Calculated properties

* NaLaS2 in I41/amd: PBE+D3 formation energy -2.0 eV/atom
* Hg2SeTe in P-4m2, -4.5% uniaxial strain along [001]: DFT-LDA (remark: without LO-TO splitting) highest zone-center phonon 164 cm-1
* Ge3HfTi2O9 in Cmmm, at 2 GPa: GGA-PBEsol computed band gap 2.1 eV
* In3GaSb4 in R3m, No. 160: PET-OMat-S (machine-learned potential) elastic constant C44 15.90 GPa, Poisson's ratio (Hill average) 0.296, Vickers hardness (empirical estimate) 2.733 GPa, longitudinal speed of sound in a polycrystal 3.418 km/s, transverse speed of sound in a polycrystal 1.839 km/s, elastic Debye temperature 186.9 K
* rutile tin dioxide, +0.5% biaxial strain in the (001) plane: DFT-LDA hole mass (harmonic mean over directions) 1.412 m_e, energy relative to the unstrained cell 0.535 meV/atom, mean in-plane stress, positive in tension 1.387 GPa
* Sc2BiAlO6 in R3, No. 146, -1% uniaxial strain along [0001]: GGA-PBEsol computed smallest direct gap 2.508 eV
* Ga6N5As in Cm, No. 8: GGA-PBEsol formation energy -0.3 eV/atom
* In2Au3Sn2 in C2/m, No. 12: PET-OMat-S (machine-learned potential) (remark: doubtful: it relaxed to a cell whose proportions differ from the given one's by over 8%) lowest optical phonon at the zone centre (negative if imaginary) 28.06 cm⁻¹
* half-Heusler ScNiBi in F-43m, No. 216, -2.4% biaxial strain in the (001) plane: GW (G0W0@PBE) computed band gap 0.4 eV
* In2AlNAs2 in Imm2, No. 44: r2SCAN meta-GGA lattice constant a 3.829 Å, lattice constant b 4.046 Å, lattice constant c 16.42 Å, density 5.490 g/cm³, mean distance to the nearest neighbour 2.330 Å, shortest distance from In to its first shell of neighbours 2.295 Å
* HfZrS4, sheet: HSE06@PBE computed band gap 2.0 eV
* stannite CFTS: RPBE computed band gap 0.0 eV [experiment: band gap = 1.3 eV]
* NiVTe4 in P21/m, +2.4% uniaxial strain along [010], other dimensions held: MACE-MPA-0 (machine-learned potential) energy relative to the unstrained cell 2.500 meV/atom, uniaxial stress, positive in tension 1.292 GPa
* CuAl4 in I4/mmm, No. 139: GGA-PBEsol computed band gap 0.0 eV
* Fe9CoPd2 in P4/mmm, +0.75% biaxial strain in the (001) plane: GGA-PBEsol strain normal to the (001) plane -1.158 %
* GeSbSe in Pnna, No. 52, -1.5% biaxial strain in the (001) plane: PBE+D3(BJ) energy relative to the unstrained cell 2.734 meV/atom, mean in-plane stress, positive in tension -1.010 GPa